AuCu5Cl6 (space group R3); GFN1-xTB (tight binding); compression modulus: 56 GPa
LaCsNF (space group R3m, #160), +1.5% uniaxial strain along [11-20]; PBEsol; calculated lowest direct band-gap energy E<sub>dir</sub>: 1.413 eV
AlN, -2.4% uniaxial strain along [11-20], other dimensions held; HSE06@PBE; calculated band gap E<sub>g</sub>: 5.84 eV; vs observed: unstrained AlN (P63mc): band gap = 5.9 eV
AlGa<sub>3</sub>O<sub>6</sub> (space group R3, #146); PBE (remark: doubtful: it includes the strain energy of another functional's geometry); formation enthalpy: -2.06 eV per atom
hexagonal NiMnGe (space group P6<sub>3</sub>/mmc, #194), -1% biaxial strain in the (0001) plane; PBE; net magnetization: 0.95 μB per atom
Sn3GeSi2N8 (space group Pm), -0.75% biaxial strain in the (001) plane; PET-OMAD-S (machine-learned potential); total energy per atom referenced to zero strain: 1.103 meV/atom; average in-plane stress (tensile positive): -1.776 GPa
PdCo<sub>6</sub> (space group C2/m, #12), -3% biaxial strain in the (100) plane, other dimensions held; PBE; D(E) averaged from about 0.2 eV below to about 0.2 eV above E<sub>F</sub>: 0.999 states/eV per atom; spin polarization near the Fermi level: -68.25 %; maximum spin magnetic moment on a single atom: 1.701 μB
ThSn (space group Pm-3m); r2SCAN; calculated band gap E<sub>g</sub>: 0.00 eV